At the DFT (r2SCAN) level, WP in P-6m2 shows an elastic modulus C33 of 555.8 GPa, an elastic modulus C44 of 184.3 GPa, a highest zone-center phonon frequency of the computed cell of 403.8 cm-1, a VRH Poisson's ratio of 0.246, a longitudinal wave velocity of the polycrystalline aggregate of 6.120 km s⁻¹ and a transverse wave speed cT in a polycrystalline solid of 3.550 km s⁻¹.

At the DFT-PBEsol level, SrAgGa₃ in I4mm, tetragonal shows an elastic modulus C33 of 102.0 GPa, an elastic modulus C44 of 32.18 GPa, a Drude ħω_p (rms average over x, y and z) of 6.049 eV, a basal-plane Drude plasma energy ħω_p of 6.304 eV, a ħω_p,c of 5.503 eV and a bulk resistivity × MFP, directional mean of 12.43 10⁻¹⁶ Ω m².

At the hybrid DFT (HSE06) level, LaRuCuB₂ in I-4m2, tetragonal shows an elastic modulus C33 of 176.6 GPa, an elastic modulus C44 of 60.27 GPa, a VRH Poisson's ratio of 0.252, a longitudinal wave velocity of the polycrystalline aggregate of 5.648 km s⁻¹, a transverse wave speed cT in a polycrystalline solid of 3.252 km s⁻¹ and a Debye temperature derived from elastic moduli of 440.6 K.

According to optPBE-vdW, SrRh₂B₂N in I4/mmm, tetragonal has an elastic modulus C33 of 309.8 GPa, an elastic modulus C44 of 71.53 GPa, a VRH Poisson's ratio of 0.324, a longitudinal wave velocity of the polycrystalline aggregate of 6.059 km s⁻¹, a transverse wave speed cT in a polycrystalline solid of 3.094 km s⁻¹ and a Debye temperature derived from elastic moduli of 440.3 K.

At the hybrid DFT (HSE06) level, AlW₂Mo₅ in I4/mmm, tetragonal shows an elastic modulus C33 of 382.9 GPa, an elastic modulus C44 of 114.2 GPa, a VRH Poisson's ratio of 0.308, a longitudinal wave velocity of the polycrystalline aggregate of 5.986 km s⁻¹, a transverse wave speed cT in a polycrystalline solid of 3.152 km s⁻¹ and a Debye temperature derived from elastic moduli of 421.7 K.

At the DFT-PBEsol level, LiInS₂ (lithium thioindate) in R-3m, rhombohedral shows an elastic modulus C33 of 79.81 GPa, an elastic modulus C44 of 28.92 GPa, a VRH Poisson's ratio of 0.226, a longitudinal wave velocity of the polycrystalline aggregate of 4.920 km s⁻¹, a transverse wave speed cT in a polycrystalline solid of 2.926 km s⁻¹ and a Debye temperature derived from elastic moduli of 365.9 K.

According to DFT-PBEsol, LaLu₂In₃ in P4/mmm, tetragonal has an elastic modulus C33 of 84.48 GPa, an elastic modulus C44 of 51.65 GPa and a VRH Poisson's ratio of 0.307.

According to DFT-PBEsol, Pt₅Cu₄ in I4/mmm, tetragonal has an elastic modulus C33 of 272.9 GPa, an elastic modulus C44 of 94.29 GPa, a VRH Poisson's ratio of 0.369, a longitudinal wave velocity of the polycrystalline aggregate of 4.377 km s⁻¹, a transverse wave speed cT in a polycrystalline solid of 1.993 km s⁻¹ and a Debye temperature derived from elastic moduli of 280.5 K.

At the hybrid DFT (HSE06) level, Zr₄TiIn in P4/mmm, tetragonal shows an elastic modulus C33 of 161.0 GPa, an elastic modulus C44 of 53.93 GPa, a VRH Poisson's ratio of 0.286, a longitudinal wave velocity of the polycrystalline aggregate of 4.918 km s⁻¹, a transverse wave speed cT in a polycrystalline solid of 2.691 km s⁻¹ and a Debye temperature derived from elastic moduli of 318.6 K.

At the HSE06+D3(BJ) level, Ti₃S₅Se in R3, rhombohedral shows an elastic modulus C33 of 64.49 GPa, an elastic modulus C44 of 23.67 GPa and a VRH Poisson's ratio of 0.185.

At the DFT-PBEsol level, Hf₄ZnGaC₂ in P-6m2, hexagonal shows an elastic modulus C33 of 241.5 GPa, an elastic modulus C44 of 60.48 GPa, a VRH Poisson's ratio of 0.255, a longitudinal wave velocity of the polycrystalline aggregate of 4.691 km s⁻¹, a transverse wave speed cT in a polycrystalline solid of 2.690 km s⁻¹ and a Debye temperature derived from elastic moduli of 353.5 K.

At the hybrid DFT (HSE06) level, RbAg2YCl6 in R-3 shows an elastic modulus C33 of 17.70 GPa, an elastic modulus C44 of 4.14 GPa, a VRH Poisson's ratio of 0.346, a longitudinal wave velocity of the polycrystalline aggregate of 2.609 km s⁻¹, a transverse wave speed cT in a polycrystalline solid of 1.266 km s⁻¹ and a Debye temperature derived from elastic moduli of 132.7 K.

According to hybrid DFT (HSE06), ordered W₀.₂₅Mo₀.₇₅N in P-3m1, trigonal has an elastic modulus C33 of 849.4 GPa, an elastic modulus C44 of 257.9 GPa, a VRH Poisson's ratio of 0.245, a longitudinal wave velocity of the polycrystalline aggregate of 8.132 km s⁻¹, a transverse wave speed cT in a polycrystalline solid of 4.727 km s⁻¹ and a Debye temperature derived from elastic moduli of 729.5 K.

According to DFT-PBEsol, Hf₄C₂AsTe in P-6m2, hexagonal has an elastic modulus C33 of 317.0 GPa, an elastic modulus C44 of 145.6 GPa, a VRH Poisson's ratio of 0.227, a longitudinal wave velocity of the polycrystalline aggregate of 5.158 km s⁻¹, a transverse wave speed cT in a polycrystalline solid of 3.066 km s⁻¹ and a Debye temperature derived from elastic moduli of 399.1 K.

At the DFT (r2SCAN) level, Rh₄NiAu in P4/mmm, tetragonal shows an elastic modulus C33 of 298.5 GPa, an elastic modulus C44 of 117.5 GPa, a VRH Poisson's ratio of 0.316, a longitudinal wave velocity of the polycrystalline aggregate of 5.269 km s⁻¹, a transverse wave speed cT in a polycrystalline solid of 2.731 km s⁻¹ and a Debye temperature derived from elastic moduli of 379.0 K.

According to hybrid DFT (HSE06), Hf₂Co₃Al in R-3m, rhombohedral has an elastic modulus C33 of 365.7 GPa, an elastic modulus C44 of 54.61 GPa, a VRH Poisson's ratio of 0.288, a longitudinal wave velocity of the polycrystalline aggregate of 5.138 km s⁻¹, a transverse wave speed cT in a polycrystalline solid of 2.803 km s⁻¹ and a Debye temperature derived from elastic moduli of 386.9 K.

At the hybrid DFT (HSE06) level, Cs₃AsO₄ (cesium arsenate) in P6₃, hexagonal shows an elastic modulus C33 of 15.91 GPa, an elastic modulus C44 of 5.73 GPa, a VRH Poisson's ratio of 0.343, a longitudinal wave velocity of the polycrystalline aggregate of 1.679 km s⁻¹, a transverse wave speed cT in a polycrystalline solid of 0.821 km s⁻¹ and a Debye temperature derived from elastic moduli of 88.15 K.

According to DFT-PBEsol, Y₂NiGa in P4/mmm, tetragonal has an elastic modulus C33 of 109.3 GPa, an elastic modulus C44 of 39.36 GPa, a Drude ħω_p (rms average over x, y and z) of 3.643 eV, a basal-plane Drude plasma energy ħω_p of 3.933 eV, a ħω_p,c of 2.978 eV and a bulk resistivity × MFP, directional mean of 16.00 10⁻¹⁶ Ω m².

According to DFT-PBEsol, ordered Sc₀.₈Al₀.₂N in I4/m, tetragonal has an elastic modulus C33 of 408.0 GPa, an elastic modulus C44 of 175.1 GPa, a VRH Poisson's ratio of 0.203, a longitudinal wave velocity of the polycrystalline aggregate of 10.02 km s⁻¹, a transverse wave speed cT in a polycrystalline solid of 6.119 km s⁻¹ and a Debye temperature derived from elastic moduli of 913.3 K.

At the DFT-PBEsol level, In₄Al₂PAs₅ in P3m1, trigonal shows an elastic modulus C33 of 126.1 GPa, an elastic modulus C44 of 24.34 GPa, a VRH Poisson's ratio of 0.293, an empirically estimated Vickers hardness of 4.515 GPa, a longitudinal wave velocity of the polycrystalline aggregate of 4.554 km s⁻¹ and a transverse wave speed cT in a polycrystalline solid of 2.465 km s⁻¹.

At the DFT-PBEsol level, MoGeSi in P4/mmm, tetragonal shows an elastic modulus C33 of 436.4 GPa, an elastic modulus C44 of 179.9 GPa, a Drude ħω_p (rms average over x, y and z) of 2.368 eV, a basal-plane Drude plasma energy ħω_p of 2.135 eV, a ħω_p,c of 2.774 eV and a bulk resistivity × MFP, directional mean of 46.40 10⁻¹⁶ Ω m².

According to rev-vdW-DF2, HfTaIn4 in P4/mmm has an elastic modulus C33 of 189.4 GPa, an elastic modulus C44 of 34.02 GPa and a VRH Poisson's ratio of 0.320.

According to rVV10, TaNbCSe₂ in P3m1, trigonal has an elastic modulus C33 of 75.77 GPa, an elastic modulus C44 of 18.26 GPa and a VRH Poisson's ratio of 0.239.

At the hybrid DFT (HSE06) level, RuWP2 in P63/mmc shows an elastic modulus C33 of 507.1 GPa, an elastic modulus C44 of 170.8 GPa, a VRH Poisson's ratio of 0.317, a longitudinal wave velocity of the polycrystalline aggregate of 6.202 km s⁻¹, a transverse wave speed cT in a polycrystalline solid of 3.209 km s⁻¹ and a Debye temperature derived from elastic moduli of 443.1 K.

At the hybrid DFT (HSE06) level, FeCu₃ in P4/mmm, tetragonal shows an elastic modulus C33 of 142.8 GPa, an elastic modulus C44 of 59.03 GPa, a highest spin magnetic moment among all atomic sites of 3.489 μ_B and a VRH Poisson's ratio of 0.339.

At the DFT-PBEsol level, Pt₃Pd₅ in R-3m, rhombohedral shows an elastic modulus C33 of 352.4 GPa, an elastic modulus C44 of 55.73 GPa, a VRH Poisson's ratio of 0.371, a longitudinal wave velocity of the polycrystalline aggregate of 4.553 km s⁻¹, a transverse wave speed cT in a polycrystalline solid of 2.064 km s⁻¹ and a Debye temperature derived from elastic moduli of 282.9 K.

At the DFT-PBEsol level, Ti₄AuAsC₂ in P-6m2, hexagonal shows an elastic modulus C33 of 296.6 GPa, an elastic modulus C44 of 73.76 GPa, a VRH Poisson's ratio of 0.374, a longitudinal wave velocity of the polycrystalline aggregate of 5.615 km s⁻¹, a transverse wave speed cT in a polycrystalline solid of 2.517 km s⁻¹ and a Debye temperature derived from elastic moduli of 357.5 K.

According to hybrid DFT (HSE06), Y₂NiAuC in P4/mmm, tetragonal has an elastic modulus C33 of 238.9 GPa, an elastic modulus C44 of 37.98 GPa, a VRH Poisson's ratio of 0.317, a longitudinal wave velocity of the polycrystalline aggregate of 4.687 km s⁻¹, a transverse wave speed cT in a polycrystalline solid of 2.428 km s⁻¹ and a Debye temperature derived from elastic moduli of 307.5 K.

At the DFT-PBEsol level, MgAl₂GeN₄ in I-42m, tetragonal shows an elastic modulus C33 of 234.2 GPa, an elastic modulus C44 of 154.9 GPa, a VRH Poisson's ratio of 0.268, a longitudinal wave velocity of the polycrystalline aggregate of 8.979 km s⁻¹, a transverse wave speed cT in a polycrystalline solid of 5.056 km s⁻¹ and a Debye temperature derived from elastic moduli of 750.6 K.

At the DFT-PBEsol level, Zr₂CO in P4mm, tetragonal shows an elastic modulus C33 of 468.8 GPa, an elastic modulus C44 of 64.60 GPa, a VRH Poisson's ratio of 0.290, a longitudinal wave velocity of the polycrystalline aggregate of 7.219 km s⁻¹, a transverse wave speed cT in a polycrystalline solid of 3.926 km s⁻¹ and a Debye temperature derived from elastic moduli of 565.8 K.

At the DFT-PBEsol level, Nb₃Ta₂Mo₂ in R-3m, rhombohedral shows an elastic modulus C33 of 315.1 GPa, an elastic modulus C44 of 77.18 GPa, a VRH Poisson's ratio of 0.383, a longitudinal wave velocity of the polycrystalline aggregate of 4.958 km s⁻¹, a transverse wave speed cT in a polycrystalline solid of 2.158 km s⁻¹ and a Debye temperature derived from elastic moduli of 283.2 K.

According to DFT-PBEsol, BaCu2Si in P63/mmc has an elastic modulus C33 of 101.0 GPa, an elastic modulus C44 of 11.32 GPa and a VRH Poisson's ratio of 0.314.